DFT results

Within r2SCAN, the recoil ejection of GeHSiCl3 from the surface of Si<sub>0.5</sub>Ge<sub>0.5</sub>(100)(2×1) with one H at each end of every dimer, after taking up 3.3 × 10¹⁴ HCl/cm² (kick along the outward surface normal applied to GeHSiCl<sub>3</sub> as a unit, 1 Ge-Ge and 1 Ge-Si surface bonds, Ge 3.46 Å beneath the topmost atom, 1.22 nm² supercell, T = 0 K) (remark: Bader's method divides the host's own bonds unreliably) is found to have a pre-recoil Bader charge Q<sub>B</sub> of the Ge that receives the kick of 0.15 e, a mean partial charge from Bader analysis on the germanium attached to it before momentum transfer of -0.12 e and a mean partial charge from Bader analysis on the silicon attached to it before momentum transfer of 0.11 e.